a single Al adatom on Au(111) under 3% of biaxial tension was studied in r2SCAN+rVV10, where its distance to the nearest Au atom (at the easiest hop's saddle) equals 2.38 Å, its height above the clean surface's outermost atom (at the easiest hop's saddle) equals 1.44 Å, its Bader charge (at the easiest hop's saddle) equals 1.50 e and its magnitude of its Hirshfeld spin moment (at the easiest hop's saddle) equals 0.00 μB.